Calculated properties

According to LAK on r²SCAN geometries, an In atom (bonded to 5 O; 3.68 Å from the defect) at interstitial H (charge +1; as a hydroxyl; nearest metals Ga at 2.4 Å, In at 2.6 Å, In at 2.9 Å, In at 2.9 Å and In at 3.1 Å) in amorphous InGaZnO_x (In/Ga/Zn molar ratio 3/2/1) (remark: such values missed their lab check, which had only other elements; a learned potential made the glass; includes a lasting rearrangement of the glass) has a C_Q(¹¹⁵In) of -398 MHz. At the DFT (r2SCAN) level, the Si surface vacancy on MnP-structured NiSi(010) with mixed Ni–Si termination (without surface reconstruction) (remark: this method missed its lab check on pure metals' adatoms; its lowest form is 2 × Si vacancy plus Si on Ni's site plus Ni adatom; a lower form of the defect may exist; this ideal face wouldn't be stable in equilibrium) shows a migration energy along [100] of 0.95 eV, an E_f + E_m, diffusion ∥ [100], stoichiometric, 300 °C of 1.64 eV, a transition-state energy relative to the unreconstructed defect for migration along [100] of 0.57 eV, a migration barrier across [100] of 1.16 eV, an Arrhenius activation energy for diffusion (formation + migration) at right angles to [100], stoichiometric material at 300 °C of 1.85 eV and a saddle-point energy E_sp for jumps transverse to [100], measured from the unreconstructed defect of 0.78 eV. At the rev-vdW-DF2//r²SCAN+rVV10 level, the removal of one surface atom as ZnF2(g) on reconstructed, F-bearing fluorinated wurtzite ZnO(10-10) after substitution of F for O (2.2 O sites per nm², 2 F per site) (surface unit cell of 1.34 nm²) (remark: not checked against measurements; a rebuilt layer, which a real surface needn't reach; an upper bound) shows an energy cost of removal at the easiest site found, with any ligands abstracted from the surface of 2.62 eV. According to r²SCAN+rVV10, the perovskite compound BaZrO3 (pseudomorphic (111) layer, equibiaxial strain +2%, crystal symmetry R-3c) (remark: not checked against measurements) has an avg. bond distance for Ba of 2.986 Å, a length of the shortest bond to any barium atom of 2.956 Å, a Ba-site ECoN of 11.9, a largest deviation of Ba from its ideal lattice site of 0.00 Å, an avg. bond distance for Zr of 2.116 Å and a length of the shortest bond to any zirconium atom of 2.116 Å. At the harmonic transition-state theory on r²SCAN+rVV10//rev-vdW-DF2 level, the elementary step CH3CH2CH2CH2* + * → CH3CH2CH2CH* + H* on θ-CuAl2(001) with Al termination (remark: the same calculation in rev-vdW-DF2 missed its lab check on barriers) shows a decadic logarithm of the forward rate coefficient in s⁻¹ at 200 °C of -0.5, a decadic logarithm of the forward rate coefficient in s⁻¹ at 300 °C of 1.9, a decadic logarithm of the forward rate coefficient in s⁻¹ at 400 °C of 3.6 and a log10 of the reverse reaction rate per site in s⁻¹ at unit coverages and 300 °C of 0.4. At the DFT (r2SCAN) level, 3C-SiC:Ga (F-43m, 1.56% of Si sites, [Ga] = 7.6×10²⁰ cm⁻³) (neutral dopants in a periodic supercell, undoped r2SCAN lattice parameters, without SOC) (remark: not checked against measurements) shows a carrier group velocity at the Fermi surface divided by that of the pristine host band, corrected for the array's zone folding of 0.88, a spectral weight of the unfolded band at the Fermi surface of 76 %, a gallium admixture in the band at the Fermi energy of 4.8 % and a contribution of the replaced host atom to the band at the Fermi surface before doping of 0.4 %. According to hybrid DFT (HSE06), Rh3Te2 in Cmcm (r2SCAN structure, axes a < c < b) has an areal ballistic conductance for transport normal to the (111) plane of 0.566 ×10¹⁵ S/m². According to DD-r²SCAN, a Ni-for-Hf substitution (Ni_Hf) in monoclinic HfO2 in P2_1/c (minimum-energy configuration at every charge state) (remark: the spin is unsure; not checked against measurements) has a relaxation volume (charge state -1, electron reservoir at the VBM) of -0.9 Å^3 and a relaxation volume ΔV_rel of the -1 charge state, Fermi energy at the conduction band edge of -2.2 Å^3. At the PBE0-D3(BJ) level, gaseous GaCp3 shows a shortest centre–ligand Ga–C bond length of 2.022 Å, a r_max(Ga–C), central atom to ligand of 3.284 Å, a partial charge on the central Ga from IAO population analysis of 0.90 e and a net atomic charge of the central gallium atom by Bader partitioning of 1.29 e. At the a mean-field microkinetic model on RPBE//rev-vdW-DF2 (worse than guessing on published processes) level, thermal ALD of TaSi2 on Si-terminated TaSi2(10-12) from Ta(CH3)3Cl2, then SiH2I2 (doses: 10 Pa for 2 s then 100 Pa for 10 s, with 5 s purges) (remark: this model missed its lab check; the model has no sink for the precursor's carbon, so any that stays limits growth; some by-products' volatility is assumed; saturation is unsure, as dense layers rebuild the surface; no growth of TaSi2; that may be false, as this functional puts deposition too far uphill) shows a net growth per cycle (GPC) of Si at 100 °C of 0.00 atoms/nm², a net growth per cycle (GPC) of Ta at 100 °C of 0.00 atoms/nm², a net growth per cycle (GPC) of Si at 200 °C of 0.00 atoms/nm², a net growth per cycle (GPC) of Ta at 200 °C of 0.00 atoms/nm², a net growth per cycle (GPC) of Si at 300 °C of 0.00 atoms/nm² and a net growth per cycle (GPC) of Ta at 300 °C of 0.00 atoms/nm². According to r²SCAN+rVV10, a C adatom on bare AlN(10-10) (remark: this method missed its lab check on barriers) has a minimum activation energy for surface diffusion by hopping of 2.279 eV and a hopping diffusion barrier along the second easiest direction of 2.707 eV. According to HISS, an O vacancy with added H near the interface of amorphous SiO2 on amorphous InGaZnO4 (3.3 Å into the amorphous InGaZnO4 from interface 1) (remark: one site in one model; the glass itself may hold the carrier; the passivant doesn't stay bonded at the defect; includes a wider rearrangement of the stack; its depth differs with its charge; the same calculation in HSE06 missed its lab check) has a defect level (+3/+1) above E_V of a-InGaZnO4 of 3.19 eV. At the HSE06-D3(BJ)//r²SCAN+rVV10 level, the etch step *GaCl + Cl2(g) → *GaCl-Cl + Cl (on 1 N) (Cl2 splitting its Cl-Cl bond; once the site has reacted with 1 Cl2) on bare GaN(10-10) (0.99 nm² cell) (remark: not checked against measurements; a barrierless path may exist; a higher saddle may lie on the way; a lower path may exist; other bonds change too; the product is barely a minimum; the product isn't quite the equation's; the saddle covers only a later part of the step; the saddle covers only part of the step) shows a reverse barrier of 0.05 eV. At the r²SCAN ΔSCF on HSE06 geometries level, an Al atom (bonded to 4 O at 1.71 to 1.85 Å; 2.7 Å from the defect's centre; 4.4 Å into the amorphous Al2O3 from the interface) at an O vacancy (charge +2; 5.2 Å into the amorphous Al2O3 from the interface) in a stack of a-ZrO2/a-Al2O3 stack (remark: atoms' shifts narrowly missed their lab check; one small model of the interface; includes a wider rearrangement of the stack; the frozen core made Al's shifts 12% off in test molecules) shows a core-level shift (CLS) of Al 2p from its mean binding energy inside the pristine (defect-free) amorphous Al2O3 of 1.22 eV. At the hybrid DFT (HSE06) level, the Al–Au complex (Al_Si–Au_Si) in Si-I (charge -1, spin 1/2, about Cs symmetry, nucleus: Si with 3 Si at 2.34 to 2.37 Å and 1 Al at 2.43 Å, 4.49 Å from the atom with the most spin, mean of 2 alike) (remark: the isotropic part lacks core polarization) shows a ²⁹Si isotropic hyperfine coupling constant of -15.9 MHz and a ²⁹Si dipolar hyperfine coupling T (A∥ = a_iso + 2T) of -3.49 MHz. At the hybrid DFT (HSE06) level, magnesium iridium gallium boride (Mg2Ir5GaB2) in P4/mbm (at the r2SCAN equilibrium geometry) shows a product of bulk resistivity and electron mean free path for current along a, with constant mean free path of 23.3 ×10⁻¹⁶ Ω m², a ρλ along the c axis at constant λ of 12.7 ×10⁻¹⁶ Ω m² and a ρλ product (constant mean free path, from the direction-averaged conductivity) of 18.2 ×10⁻¹⁶ Ω m².